crystal	space group	method	remark	result	expt.
iridium(001) deposited on lanthanum aluminate (11−20)	-	r²SCAN+rVV10 with HSE06 band edges	-	φBn 2.01 eV	-
Sc3MgO	P3m1	r²SCAN	-	weight gain in the first step of magnesium uptake 83.2 %	-
film of yttrium oxyfluoride (0001) on lutetium phosphate (100)	-	r²SCAN+rVV10	-	work per unit area to separate the interface into two free surfaces 1.00 J m⁻²; shortest nearest-neighbor distance across the interface 2.05 Å; interface dipole potential -1.18 eV	-
Fm-3m Pt(111) on Fm-3m ZrO2(111), fit 2	-	r²SCAN+rVV10 with HSE06 band edges	this method failed a lab check: a barrier's change between two metals on one substrate	φBn 2.03 eV; φBp 2.97 eV	-
ZnS	P42/mnm	HSE06	-	theoretical Eg (direct) 3.52 eV	ZnS (cubic, F-43m): band gap = 3.68 eV (298 K)
Sn3In3Cd2O12	I2_13	r²SCAN	-	misfit strain ε on the SrTiO3(111) substrate (optimal simple match with symmetry preserved) 23.4 %	-
Zn0.5Cd0.5S/Si0.09375Ge0.90625 on GaAs(110)	-	HSE06 + SOC	this method failed a lab check: barrier for electrons	Ec(second layer) - Ec(first layer) 0.240 eV	-
In0.0625Al0.9375As/Al0.25Ga0.75As0.0625Sb0.9375 heterojunction on InP(001)	-	HSE06 + SOC	-	Ec(second layer) - Ec(first layer) 0.301 eV; Ev(first layer) - Ev(second layer) -1.10 eV; theoretical energy gap of the first layer 1.66 eV; theoretical energy gap of the second layer 0.857 eV	-
Er2RuIr	Fm-3m	r²SCAN	-	density 13.80 g/cm3; signed distance to the hull of all other phases (positive above) -12 meV atom⁻¹; density of states at the Fermi level 0.43 per eV per atom	-
Fm-3m Cs2PbCl6(100) on Fm-3m Cs2SnCl6(100), fit 3	-	r²SCAN+rVV10	-	work per unit area to separate the interface into two free surfaces 0.570 J m⁻²; shortest nearest-neighbor distance across the interface 3.64 Å; interface dipole potential 0.0733 eV	-
V3Sn(100) on a cubic carbon(100) substrate	-	r²SCAN+rVV10 with HSE06 band edges	this method failed a lab check: a barrier's change between two metals on one substrate	φBn 3.76 eV; φBp 1.54 eV	-
I-42d CuGaSe2(103) on I-42m Cu2CdGeSe4(103)	-	r²SCAN+rVV10 with HSE06 band edges	-	Ev(film) - Ev(substrate) -0.0251 eV; Ec(film) - Ec(substrate) 0.511 eV	-